With r²SCAN, we obtain for Ti2ReGe2 (space group P4/mbm) an atomic volume of 15.2 A^3/atom. With r²SCAN, we obtain for Sc₂ZrN₃ (space group P4/nmm) an atomic volume of 11.6 A^3/atom. Calculations on La4Lu (space group I4/m) with r²SCAN yield an atomic volume of 35.9 A^3/atom. With r²SCAN+rVV10, we obtain for Ba₃B₂C₄N₄ (space group C2/m) an atomic volume of 18.7 A^3/atom.